DFT results

[SevenNet-l3i5 (machine-learned potential)] cubic BaY2O4 in Fd-3m: lowest optical-branch frequency at the BZ center (negative for an imaginary mode) = 103.0 cm-1
[HSE] orthorhombic RbInSe in Cmcm: lowest optical-branch frequency at the BZ center (negative for an imaginary mode) = 43.91 cm-1
[PET-OMat-S (machine-learned potential)] trigonal K2PbSnSb2 in P3m1: lowest optical-branch frequency at the BZ center (negative for an imaginary mode) = 27.41 cm-1
[r2SCAN+D3(BJ)] 2H-TaS2, +3% uniaxial strain along [1-100], other dimensions held: lowest optical-branch frequency at the BZ center (negative for an imaginary mode) = 23.76 cm-1
[HSE] CaAg2Ge2 in I4/mmm, +2% uniaxial strain along [110]: lowest optical-branch frequency at the BZ center (negative for an imaginary mode) = 58.29 cm-1
[GGA-PBEsol] Nb4Ta3Mo2 in P-3m1, on the lattice of Nb4W3Mo2: lowest optical-branch frequency at the BZ center (negative for an imaginary mode) = 92.30 cm-1
[GGA-PBEsol] Mg2Y3Sc in P4/mmm: lowest optical-branch frequency at the BZ center (negative for an imaginary mode) = 69.82 cm-1
[GFN1-xTB (tight binding)] orthorhombic ZrS2 in Pbca: lowest optical-branch frequency at the BZ center (negative for an imaginary mode) = 61.49 cm-1
[SevenNet-l3i5 (machine-learned potential)] tetragonal Ti2NiSi in P4/mmm: lowest optical-branch frequency at the BZ center (negative for an imaginary mode) = 101.1 cm-1
[PET-OMAD-S (machine-learned potential)] MgZr2Rh in P4mm, +1% uniaxial strain along [110]: lowest optical-branch frequency at the BZ center (negative for an imaginary mode) = 119.7 cm-1
[rVV10] MoSeTe in P63mc: lowest optical-branch frequency at the BZ center (negative for an imaginary mode) = 23.68 cm-1
[GGA-PBEsol] tetragonal Pd2AuZn3 in P4/mmm, +1.5% biaxial strain in the (001) plane, other dimensions held: lowest optical-branch frequency at the BZ center (negative for an imaginary mode) = 56.20 cm-1
[r²SCAN] tetragonal CdZnSnSe4 in I-4, +1% biaxial strain in the (001) plane: lowest optical-branch frequency at the BZ center (negative for an imaginary mode) = 58.80 cm-1, relative permittivity ε_r (electronic contribution, averaged over directions) = 6.945, direction-averaged n(0) = 2.635
[GGA-PBEsol] B3 BeS, +1.5% biaxial strain in the (001) plane: lowest optical-branch frequency at the BZ center (negative for an imaginary mode) = 563.5 cm-1
[SevenNet-0 (machine-learned potential)] tetragonal WNi3In2 in P4/mmm (remark: doubtful: it relaxed to a cell whose proportions differ from the given one's by over 8%): lowest optical-branch frequency at the BZ center (negative for an imaginary mode) = 63.48 cm-1
[SevenNet-l3i5 (machine-learned potential)] Hf2RuAu in Fm-3m: lowest optical-branch frequency at the BZ center (negative for an imaginary mode) = -58.77 cm-1